Computed values

| compound | space group | system | theory | remark | result |
|---|---|---|---|---|---|
| gaseous HSO2 | - | name: hydridodioxosulfur | binary-encounter-Bethe (BEB) theory on G0W0 levels//ωB97X-D3(BJ) | not checked against measurements | electron collisional ionisation rate coefficient in a Maxwellian plasma with kT_e = 2 eV 6.3e-17 m³/s; electron collisional ionisation rate coefficient in a Maxwellian plasma with kT_e = 3 eV 6.7e-16 m³/s; electron collisional ionisation rate coefficient in a Maxwellian plasma with kT_e = 5 eV 5.5e-15 m³/s; electron collisional ionisation rate coefficient in a Maxwellian plasma with kT_e = 10 eV 3.4e-14 m³/s |
| 3C-silicon carbide | F-43m | magnesium incorporated on the carbon sublattice (MgC), charge +1, 1 unpaired electron, Mg relaxed off the site, like an interstitial beside a vacancy | HSE06 (partly with r2SCAN force constants) + T-matrix | not checked against measurements; the defect's scattering is probably a little low; a charged defect's resonance can depend on the cell's size; leaves out scattering by the defect's spin or reorientation; rough, as its electronic state depends on the k-points | lowest resonant phonon-scattering frequency, sharp or broad, from the scattering phase shifts 3.7 THz |